DFT (r2SCAN) predicts that a Ga atom (bonded to 4 O; 3.25 Å from the defect) at an O vacancy (charge +2; the missing O was bonded to 2 Ga and 2 Zn; nearest metals Zn at 2.1 Å, Ga at 2.5 Å, Zn at 2.5 Å, Ga at 3.3 Å and Ga at 3.3 Å) in In-Ga-Zn oxide (amorphous, 1:3:6 metal atomic ratio) (remark: not checked against measurements; a learned potential made the glass; includes a lasting rearrangement of the glass; without the cell's charged background, about 0.2 eV higher per unit of positive charge; with the core hole its sign may differ) has an initial-state Ga 1s core-level shift (CLS) from the mean Ga binding energy in the defect-free film of -0.07 eV and an initial-state Ga 1s core-level binding energy shift relative to the same atom in the defect-free structure of -0.23 eV.

DFT (r2SCAN) predicts that a Ga atom (bonded to 4 O; 3.85 Å from the defect) at an O vacancy (charge 0; the missing O was bonded to 3 Ga; nearest metals Ga at 1.3 Å, Ga at 1.8 Å, Ga at 2.9 Å, Zn at 3.4 Å and Ga at 3.5 Å) in amorphous Ga-Zn mixed oxide with a molar Ga-to-Zn ratio of 2:1 (remark: not checked against measurements; a learned potential made the glass; includes a lasting rearrangement of the glass; with the core hole its sign may differ) has an initial-state Ga 1s core-level shift (CLS) from the mean Ga binding energy in the defect-free film of -0.17 eV and an initial-state Ga 1s core-level binding energy shift relative to the same atom in the defect-free structure of -0.10 eV.

DFT (r2SCAN) gives a Ga atom (bonded to 4 O; to 5 O without the defect; 2.38 Å from the defect) at an O vacancy holding one H (charge +1; as H on metal; the missing O was bonded to 1 In and 2 Ga; nearest metals Ga at 1.9 Å, In at 2.2 Å, Ga at 2.4 Å, Ga at 2.9 Å and Ga at 3.5 Å) in amorphous In-Ga mixed oxide with a molar In-to-Ga ratio of 1:1 (remark: not checked against measurements; a learned potential made the glass; without the cell's charged background, about 0.2 eV higher per unit of positive charge; with the core hole its sign may differ) an initial-state Ga 1s core-level shift (CLS) from the mean Ga binding energy in the defect-free film of 0.62 eV and an initial-state Ga 1s core-level binding energy shift relative to the same atom in the defect-free structure of 0.52 eV.

DFT (r2SCAN) gives a Ga atom (bonded to 5 O; 2.97 Å from the defect) at interstitial H (charge -1; as H on metal; nearest metals Ga at 1.7 Å, Zn at 1.8 Å, Ga at 2.8 Å, Ga at 3.0 Å and Ga at 3.1 Å) in In-Ga-Zn oxide (amorphous, 1:4:1 metal atomic ratio) (remark: not checked against measurements; a learned potential made the glass; usually not the lowest form at this charge; without the cell's charged background, about 0.2 eV higher per unit of positive charge; with the core hole its sign may differ) an initial-state Ga 1s core-level shift (CLS) from the mean Ga binding energy in the defect-free film of -0.60 eV and an initial-state Ga 1s core-level binding energy shift relative to the same atom in the defect-free structure of -0.14 eV.

DFT (r2SCAN) predicts that a Ga atom (bonded to 4 O; 3.46 Å from the defect) at an O vacancy holding one H (charge -1; as H on metal; the missing O was bonded to 3 Ga; nearest metals Ga at 1.5 Å, Ga at 1.7 Å, Ga at 2.0 Å, Ga at 3.1 Å and Ga at 3.3 Å) in glassy Ga2O3 (remark: not checked against measurements; a learned potential made the glass; metals trap two of the electrons; without the cell's charged background, about 0.2 eV higher per unit of positive charge; with the core hole its sign may differ) has an initial-state Ga 1s core-level shift (CLS) from the mean Ga binding energy in the defect-free film of 0.06 eV and an initial-state Ga 1s core-level binding energy shift relative to the same atom in the defect-free structure of -0.01 eV.

DFT (r2SCAN) predicts that a Ga atom (with a share of the trapped electrons; neighbours O at 1.85, 1.90 and 1.92 Å; nearest metal Ga at 2.44 Å; 1.75 Å from the defect) at an O vacancy (charge 0; the missing O was bonded to 1 In and 2 Ga; nearest metals Ga at 1.6 Å, Ga at 1.8 Å, In at 2.5 Å, Ga at 3.0 Å and Zn at 3.2 Å) in In-Ga-Zn oxide (amorphous, 1:3:2 metal atomic ratio) (remark: not checked against measurements; a learned potential made the glass; with the core hole its sign may differ) has an initial-state Ga 1s core-level shift (CLS) from the mean Ga binding energy in the defect-free film of -0.03 eV and an initial-state Ga 1s core-level binding energy shift relative to the same atom in the defect-free structure of 0.26 eV.

DFT (r2SCAN) gives a Ga atom (with a share of the trapped electrons; neighbours O at 1.89 and 1.96 Å; H at 1.64 Å; nearest metal Ga at 2.49 Å; 1.23 Å from the defect) at an O vacancy holding one H (charge -1; as H on metal; the missing O was bonded to 2 Ga and 1 Zn; nearest metals Ga at 1.2 Å, Ga at 1.8 Å, Zn at 2.1 Å, Ga at 3.4 Å and Ga at 3.7 Å) in amorphous Ga-Zn mixed oxide with a molar Ga-to-Zn ratio of 1:1 (remark: not checked against measurements; a learned potential made the glass; metals trap two of the electrons; without the cell's charged background, about 0.2 eV higher per unit of positive charge; with the core hole its sign may differ) an initial-state Ga 1s core-level shift (CLS) from the mean Ga binding energy in the defect-free film of 0.32 eV and an initial-state Ga 1s core-level binding energy shift relative to the same atom in the defect-free structure of 0.11 eV.

DFT (r2SCAN) gives a Ga atom (neighbours O at 1.84, 1.84 and 1.84 Å; H at 1.62 Å; nearest metal In at 2.98 Å; 1.59 Å from the defect) at an O vacancy holding one H (charge +1; as H on metal; the missing O was bonded to 1 In and 2 Ga; nearest metals Ga at 1.6 Å, In at 2.3 Å, Ga at 2.7 Å, Ga at 2.9 Å and Ga at 3.2 Å) in amorphous In-Ga mixed oxide with a molar In-to-Ga ratio of 1:5 (remark: not checked against measurements; a learned potential made the glass; includes a lasting rearrangement of the glass; without the cell's charged background, about 0.2 eV higher per unit of positive charge; with the core hole its sign may differ) an initial-state Ga 1s core-level shift (CLS) from the mean Ga binding energy in the defect-free film of 0.57 eV and an initial-state Ga 1s core-level binding energy shift relative to the same atom in the defect-free structure of 0.64 eV.